With r2SCAN+rVV10, we obtain for Ca2LaUS6 in R3 an effective mass of electrons of 15.00 m_e.

With r²SCAN, we obtain for potassium sulfite in P-3m1 an effective mass of electrons of 2.30 m_e.

Calculations on C13H14N4S in Pc with r2SCAN+rVV10 yield an effective mass of electrons of 17.00 m_e.

With r2SCAN+rVV10, we obtain for RbCuAsCl6 in C2 an effective mass of electrons of 10.00 m_e.

Calculations on LaMnO4 in P2_1/c with r2SCAN+U yield an effective mass of electrons of 4.20 m_e.

With r2SCAN+U+rVV10, we obtain for Tl3WBr2Cl6 in P-1 an effective mass of electrons of 1.40 m_e.

With r2SCAN+rVV10, we obtain for Cs3ZnCl5 in I4/mcm an effective mass of electrons of 0.46 m_e.

Calculations on KTlCaCl6 in P-31c with r2SCAN+rVV10 yield an effective mass of electrons of 2.00 m_e.

With r²SCAN, we obtain for BiInV2O8 in P-3m1 an effective mass of electrons of 2.20 m_e.

With r2SCAN+rVV10, we obtain for CsGaUS4 in P2_1/m an effective mass of electrons of 5.40 m_e.

Calculations on DyYGeCl2 in P3m1 with r2SCAN+rVV10 yield an effective mass of electrons of 0.30 m_e.

Calculations on YIn(BO3)2 in R-3 with r²SCAN yield an effective mass of electrons of 0.61 m_e.

Calculations on Li2PbCdF8 in Cmmm with r²SCAN yield an effective mass of electrons of 0.99 m_e.

With r2SCAN+rVV10, we obtain for Fr2LiEuBr6 in Fm-3m an effective mass of electrons of 11.00 m_e.

With r²SCAN, we obtain for BaPtF6 in R-3m an effective mass of electrons of 2.60 m_e.

With r2SCAN+U, we obtain for FeGa2O4 in I41/amd an effective mass of electrons of 0.30 m_e.

With r2SCAN+U, we obtain for Bi2CoO5 in C2/c an effective mass of electrons of 0.74 m_e.

Calculations on C2H8N2O7V2Zn2 in P2_1 with r2SCAN+U+rVV10 yield an effective mass of electrons of 25.00 m_e.

Calculations on LuV2O6 in P-1 with r2SCAN+U yield an effective mass of electrons of 16.00 m_e.

Calculations on KLiHg2F8 in P-1 with r²SCAN yield an effective mass of electrons of 38.00 m_e.

With r2SCAN+rVV10, we obtain for K2PaUS6 in P4/mmm an effective mass of electrons of 4.40 m_e.

With r2SCAN+U+rVV10, we obtain for cesium vanadium trichloride in P6_3/mmc an effective mass of electrons of 5.20 m_e.

With r²SCAN, we obtain for cubic barium zirconate an effective mass of electrons of 0.55 m_e.

With r2SCAN+rVV10, we obtain for LaAu3(CN)6·3H2O in P6_3/mcm an effective mass of electrons of 0.29 m_e.